With GGA-PBEsol, we obtain for InNa5O4 in P2/m, No. 10 a polycrystalline transverse sound velocity of 2.652 km/s and a Θ_D (elastic) of 374.7 K.